Calculated properties

We ran DD-PBE0 on HSE06 geometries on nickel in an interstitial position in wurtzite GaN [P63mc, #186] (charge +2, spin 1, about C3v symmetry, nucleus: N with 4 Ga at 1.99 to 2.01 Å and 1 Ni at 2.32 Å, 2.32 Å from the atom with the most spin, mean of 3 alike) and found that its a_iso(¹⁴N) is 8.88 MHz, its ¹⁴N anisotropic hyperfine constant b (A∥ = a + 2b) is 2.22 MHz, its quadrupolar coupling constant C_Q for nitrogen-14 is -0.82 MHz and its spin-up minus spin-down electron count in the atom's Voronoi cell is 0.073 electrons.

We ran PBEsol on HSE06 geometries on a vacancy of N next to interstitial H in beta-Si3N4 [P63/m] (charge -1, spin 1/2, on the N site with 3 Si at a mean 1.74 Å, about C1 symmetry, nucleus: N with 3 Si at 1.73 to 1.77 Å, 1.77 Å from the atom with the most spin) (remark: this charge is never the stable one) and found that its a_iso(¹⁴N) is 34.0 MHz, its ¹⁴N anisotropic hyperfine constant b (A∥ = a + 2b) is 2.45 MHz, its quadrupolar coupling constant C_Q for nitrogen-14 is -2.07 MHz and its spin-up minus spin-down electron count in the atom's Voronoi cell is 0.064 electrons.

When a nitrogen-site vacancy in wurtzite AlN (charge -2, spin 1/2, about Cs symmetry, nucleus: N with 4 Al at 1.87 to 2.02 Å, 2.02 Å from the atom with the most spin, mean of 2 alike) is calculated with DD-PBE0 on HSE06 geometries, the a_iso(¹⁴N) is 13.5 MHz, the ¹⁴N anisotropic hyperfine constant b (A∥ = a + 2b) is 1.14 MHz and the spin-up minus spin-down electron count in the atom's Voronoi cell is 0.027 electrons.

We ran DD-PBE0 on HSE06 geometries on a nitrogen-site vacancy in sinoite (Si2N2O) (charge -2, spin 1/2, about C1 symmetry, nucleus: N with 3 Si at 1.70 to 1.80 Å, 3.88 Å from the atom with the most spin) and found that its a_iso(¹⁴N) is 27.2 MHz, its ¹⁴N anisotropic hyperfine constant b (A∥ = a + 2b) is 1.56 MHz, its quadrupolar coupling constant C_Q for nitrogen-14 is -2.21 MHz and its spin-up minus spin-down electron count in the atom's Voronoi cell is 0.047 electrons.

When carbon incorporated on the nitrogen sublattice in hexagonal BN (at the measured lattice, charge 0, spin 1/2, about D3h symmetry, nucleus: N with 3 B at 1.45 Å, 3.61 Å from the atom with the most spin, mean of 6 alike) is calculated with r2SCAN on HSE06 geometries (remark: in a test radical the isotropic part was over 25% off the all-electron value), the a_iso(¹⁴N) is 0.58 MHz and the ¹⁴N anisotropic hyperfine constant b (A∥ = a + 2b) is 0.40 MHz.